Simulation summary

DFT-PBE gives La2RuScO6 (P4/mmm) (at 3 GPa) (remark: doubtful) a largest spin moment on one atom of 0.682 μB. DFT (LDA) predicts that an isolated sheet of CoNiBr4 (+1.5% equibiaxial in-plane strain) has a largest spin moment on one atom of 2.295 μB, an energy relative to the unstrained cell of 3.225 meV/atom and a mean in-plane stress, positive in tension of 0.921 N/m. DFT-PBE predicts that V7Ru6P8 (P6/m) has a largest spin moment on one atom of 0.930 μB. DFT-PBE predicts that Cs2TlFeF6 (Fm-3m) has a largest spin moment on one atom of 4.297 μB. AM05 predicts that Sr2YRuO6 (R-3) has a largest spin moment on one atom of 1.849 μB. As measured, Sr2YRuO6 (ordered perovskite) has an ordered moment of 1.85 μB (for Ru, bulk, Type I antiferromagnetic). DFT-r2SCAN gives an isolated sheet of VTe2 a largest spin moment on one atom of 1.259 μB.